Computed values

[r²SCAN] IrRu7O16 in No. 71: compression modulus = 264 GPa
[r²SCAN] (111) L21 SnNi2Mg surface, no spin: E_surf = 1.4 J m⁻²